First-principles data

compound, case, functional, remark, stable charge state at the a-InGaZn₄O₇ VBM [e]
an O vacancy with added N near the interface of amorphous Al2O3 on amorphous InGaZn4O7, 2.2 Å into the amorphous InGaZn4O7 from interface 1, HSE, one site in one model; shallow levels aren't counted; the defect moves or rebonds away from this site; includes a wider rearrangement of the stack; a more oxidized form may be more stable, 5